Simulation summary

Ir2NbYSb2 (Pmn21)
functional: DFT (r2SCAN)
static dielectric constant: 23

MnPO3F·2H2O (P-1)
functional: r²SCAN+U+rVV10 and HSE06
static dielectric constant: 6

AlGaMgO4 (P4122)
functional: DFT (r2SCAN)
static dielectric constant: 9

Fe2BP3O12 (P63/m)
functional: r²SCAN+U and HSE06
static dielectric constant: 8

V2MgO5 (Cmcm)
functional: PBEsol+U
static dielectric constant: 8

Y2BaS4 (Pnma)
functional: r²SCAN and r²SCAN+rVV10
static dielectric constant: 14

NH3 (P213)
functional: r²SCAN and r²SCAN+rVV10
static dielectric constant: 3
lab value: static permittivity 4.01 (solid, 183 K)

Ag8SF6 (R-3)
functional: DFT (r2SCAN)
static dielectric constant: 12